{"formula": "a free-standing (010) film of 6 cation layers cut from polar orthorhombic (Pca21) ZrO2", "case": "polar axis c, at +1.5% biaxial strain, bare", "xc": "HSE06 on r²SCAN+rVV10 geometries", "remark": "not checked against measurements", "bulk energy difference ΔE (equally strained parent crystal minus unstrained monoclinic P21/c) [meV per cation]": 82.7}
{"formula": "clean (110) surface of molybdenum", "case": "surface Mo atom (bonded to 10 Mo, and to 2 C of the adsorbate; 0.2 Å above the adsorbate-free surface's top heavy atom) beside intact adsorbed benzotriazole, adsorbate coverage of 0.89 per nm²", "xc": "r²SCAN ΔSCF on r²SCAN+rVV10 geometries", "remark": "its lab check passed, but had no case like this", "BE(Mo 3d5/2) relative to the Fermi edge with single-line experimental calibration [eV]": 227.84, "Mo 3d5/2 binding energy shift relative to the substrate peak [eV]": -0.06, "ΔBE_initial(Mo 3d5/2) vs. substrate peak [eV]": 0.05, "relaxation contribution to the Mo 3d5/2 chemical shift with respect to the substrate peak [eV]": -0.11}
{"formula": "the gas-phase ion-pair formation e⁻ + RuF(CO) → Ru(CO)⁺ + F⁻ + e⁻", "xc": "r²SCAN-D4//ωB97X-D3(BJ)", "remark": "not checked against measurements", "thermodynamic energy threshold E_thr at 0 K [eV]": 8.93}
{"formula": "conversion of adsorbed CH3C(CH2)C(CH2)(CH3)O and adsorbed oxygen into adsorbed CH3C(CH2)(O)C(CH2)CH2 and adsorbed OH on Ru(10-11)", "xc": "r²SCAN+rVV10//rev-vdW-DF2", "remark": "the same calculation in rev-vdW-DF2 missed its lab check", "energy barrier measured from the isolated adsorbed reactants [eV]": 1.47}